{"formula": "a bilayer of GaSe-type In2SSe (S-In-In-Se from the bottom) in AbbA BaaB stacking", "case": "sites lettered from the bottom, anions in capitals", "xc": "optB86b-vdW", "remark": "not checked against measurements", "valence band edge referenced to the upper vacuum level [eV]": -5.861, "CBM vs. vacuum (top surface) [eV]": -4.691}